{"compound": "TiTaO4", "space_group": "Pmn21", "method": "r²SCAN", "density ρ [g/cm³]": 7.19, "formation energy with respect to competing phases [meV per atom]": 37, "cohesive energy of the solid [eV atom⁻¹]": 7.11, "DOS at the Fermi level [per eV per atom]": 0.18}
{"compound": "rutile GeO2", "method": "r²SCAN+rVV10", "density ρ [g/cm³]": 6.26, "formation energy with respect to competing phases [meV per atom]": -526, "cohesive energy of the solid [eV atom⁻¹]": 5.16, "measured": "density 6.286 g/cm³ (rutile, 293 K, X-ray), cohesive energy 340.9 kcal/mol (rutile)"}
{"compound": "Sc4RuIr3", "space_group": "Im-3m, cubic", "method": "r²SCAN", "density ρ [g/cm³]": 10.82, "formation energy with respect to competing phases [meV per atom]": 2, "cohesive energy of the solid [eV atom⁻¹]": 6.49, "DOS at the Fermi level [per eV per atom]": 0.29}
{"compound": "IrTe2", "space_group": "P-3m1", "method": "r²SCAN+rVV10", "density ρ [g/cm³]": 10.17, "cohesive energy of the solid [eV atom⁻¹]": 4.51, "DOS at the Fermi level [per eV per atom]": 0.566, "measured": "density 10.3 g/cm³ (X-ray density)"}
{"compound": "CsBi", "space_group": "P212121, orthorhombic", "method": "r²SCAN+rVV10", "density ρ [g/cm³]": 5.76, "formation energy with respect to competing phases [meV per atom]": -41, "cohesive energy of the solid [eV atom⁻¹]": 2.20}
{"compound": "CaLaAs2", "space_group": "P63/mmc, hexagonal", "method": "r²SCAN", "density ρ [g/cm³]": 4.83, "formation energy with respect to competing phases [meV per atom]": 61, "cohesive energy of the solid [eV atom⁻¹]": 4.44}
{"compound": "LaGaSb2", "space_group": "C2221, orthorhombic", "method": "HSE06+D3", "density ρ [g/cm³]": 7.22, "formation energy with respect to competing phases [meV per atom]": -31}
{"compound": "K2ThCl6", "space_group": "P-62m, hexagonal", "method": "r²SCAN+rVV10", "density ρ [g/cm³]": 3.74, "formation energy with respect to competing phases [meV per atom]": -39, "cohesive energy of the solid [eV atom⁻¹]": 4.27}
{"compound": "Li2BaGa2O2N2", "space_group": "P42/m", "method": "r²SCAN", "density ρ [g/cm³]": 5.24, "formation energy with respect to competing phases [meV per atom]": 51, "cohesive energy of the solid [eV atom⁻¹]": 4.42}
{"compound": "Ba2GeAs2P2", "space_group": "I212121, orthorhombic", "method": "r²SCAN", "density ρ [g/cm³]": 4.67, "formation energy with respect to competing phases [meV per atom]": 19, "cohesive energy of the solid [eV atom⁻¹]": 3.78}
{"compound": "1T-SnSe2", "space_group": "P-3m1, trigonal", "method": "vdW-DF-cx", "density ρ [g/cm³]": 5.96, "formation energy with respect to competing phases [meV per atom]": -24, "measured": "density 6.01 g/cm³ (trigonal)"}
{"compound": "Ba7Bi8O24", "space_group": "P-4m2, tetragonal", "method": "r²SCAN", "density ρ [g/cm³]": 7.77, "formation energy with respect to competing phases [meV per atom]": 9, "cohesive energy of the solid [eV atom⁻¹]": 4.45, "DOS at the Fermi level [per eV per atom]": 0.12}
{"compound": "As4S3", "space_group": "R3, rhombohedral", "method": "r²SCAN+rVV10", "density ρ [g/cm³]": 3.27, "formation energy with respect to competing phases [meV per atom]": 53, "cohesive energy of the solid [eV atom⁻¹]": 3.15, "measured": "As4S3 (dimorphite, Pnma): density 3.58 g/cm³ (measured density)"}
{"compound": "Sc4Ga4Ti7GeNb4Sb4O48", "space_group": "Cm, monoclinic", "method": "r²SCAN", "density ρ [g/cm³]": 5.24, "formation energy with respect to competing phases [meV per atom]": 39}
{"compound": "AlTiTaO6", "space_group": "P42nm, tetragonal", "method": "r²SCAN", "density ρ [g/cm³]": 6.29, "formation energy with respect to competing phases [meV per atom]": 25, "cohesive energy of the solid [eV atom⁻¹]": 6.92}
{"compound": "Sc3AlH", "space_group": "Pm-3m, cubic", "method": "r²SCAN", "density ρ [g/cm³]": 3.09, "formation energy with respect to competing phases [meV per atom]": 69, "DOS at the Fermi level [per eV per atom]": 0.60}
{"compound": "La4O4(O2)3", "space_group": "C2/m, monoclinic", "method": "r²SCAN+rVV10", "density ρ [g/cm³]": 5.72, "formation energy with respect to competing phases [meV per atom]": 63, "cohesive energy of the solid [eV atom⁻¹]": 5.93}
{"compound": "ZnMnGa4S8", "space_group": "P-4, tetragonal", "method": "r²SCAN", "density ρ [g/cm³]": 3.63, "formation energy with respect to competing phases [meV per atom]": 1, "cohesive energy of the solid [eV atom⁻¹]": 3.72}
{"compound": "YMgO", "space_group": "Cmce, orthorhombic", "method": "r²SCAN", "density ρ [g/cm³]": 3.41, "formation energy with respect to competing phases [meV per atom]": 66, "cohesive energy of the solid [eV atom⁻¹]": 5.02, "DOS at the Fermi level [per eV per atom]": 0.17}
{"compound": "Zn3SiAs2Se2", "space_group": "P-4m2, tetragonal", "method": "r²SCAN", "density ρ [g/cm³]": 5.00, "formation energy with respect to competing phases [meV per atom]": 29, "cohesive energy of the solid [eV atom⁻¹]": 3.02}
{"compound": "Sc5Te4Se", "space_group": "I4/mmm, tetragonal", "method": "r²SCAN+rVV10", "density ρ [g/cm³]": 5.56, "formation energy with respect to competing phases [meV per atom]": 75, "cohesive energy of the solid [eV atom⁻¹]": 4.78, "DOS at the Fermi level [per eV per atom]": 0.65}
{"compound": "CuMnPt2O6", "space_group": "Cmmm, orthorhombic", "method": "r²SCAN+U", "density ρ [g/cm³]": 9.06, "formation energy with respect to competing phases [meV per atom]": 8}
{"compound": "TlPO3", "space_group": "P212121, orthorhombic", "method": "r²SCAN", "density ρ [g/cm³]": 5.80, "formation energy with respect to competing phases [meV per atom]": -102, "cohesive energy of the solid [eV atom⁻¹]": 4.79}
{"compound": "Mn3Al4Ge2", "space_group": "C2, monoclinic", "method": "r²SCAN", "density ρ [g/cm³]": 5.43, "formation energy with respect to competing phases [meV per atom]": 97, "cohesive energy of the solid [eV atom⁻¹]": 3.67, "DOS at the Fermi level [per eV per atom]": 0.37}
{"compound": "BaB3N3F2", "space_group": "P321, trigonal", "method": "r²SCAN+rVV10", "density ρ [g/cm³]": 3.57, "formation energy with respect to competing phases [meV per atom]": 84, "cohesive energy of the solid [eV atom⁻¹]": 6.38}
{"compound": "Ni2Al3Ge", "space_group": "Pn-3m", "method": "r²SCAN", "density ρ [g/cm³]": 5.08, "formation energy with respect to competing phases [meV per atom]": 97, "cohesive energy of the solid [eV atom⁻¹]": 4.43, "DOS at the Fermi level [per eV per atom]": 0.39}
{"compound": "Cs7Cu7O12(O2)2", "space_group": "P-1, triclinic", "method": "r²SCAN+U", "density ρ [g/cm³]": 4.44, "formation energy with respect to competing phases [meV per atom]": 66}
{"compound": "Fe2Ni", "space_group": "I4/mmm, tetragonal", "method": "r²SCAN", "density ρ [g/cm³]": 8.24, "formation energy with respect to competing phases [meV per atom]": 26, "cohesive energy of the solid [eV atom⁻¹]": 4.71, "DOS at the Fermi level [per eV per atom]": 0.66}
{"compound": "NdMn2Ge2", "space_group": "I4/mmm, tetragonal", "method": "r²SCAN", "density ρ [g/cm³]": 6.98, "formation energy with respect to competing phases [meV per atom]": -121, "DOS at the Fermi level [per eV per atom]": 0.45}
{"compound": "KNiF5", "space_group": "P21, monoclinic", "method": "r²SCAN", "density ρ [g/cm³]": 3.47, "formation energy with respect to competing phases [meV per atom]": -27, "cohesive energy of the solid [eV atom⁻¹]": 3.58}
{"compound": "Rh3PbGe2", "space_group": "P6/mmm", "method": "r²SCAN", "density ρ [g/cm³]": 10.42, "formation energy with respect to competing phases [meV per atom]": 52, "cohesive energy of the solid [eV atom⁻¹]": 4.87, "DOS at the Fermi level [per eV per atom]": 0.33}
{"compound": "Ca3LaIr", "space_group": "P4/mmm, tetragonal", "method": "r²SCAN", "density ρ [g/cm³]": 4.07, "formation energy with respect to competing phases [meV per atom]": 23, "cohesive energy of the solid [eV atom⁻¹]": 3.79, "DOS at the Fermi level [per eV per atom]": 0.64}